First-principles data

Calculations on CO adsorbate on the silicon-terminated (111) face of TiSi2 in the C54 structure with detailed balance with unit sticking on RPBE//rev-vdW-DF2 (remark: the same calculation in rev-vdW-DF2 missed its lab check on binding energies) yield a log10 of the desorption rate constant in s⁻¹ at 200 °C of 6.9, a log10 of the desorption rate constant in s⁻¹ at 300 °C of 8.4 and a log10 of the desorption rate constant in s⁻¹ at 400 °C of 9.5.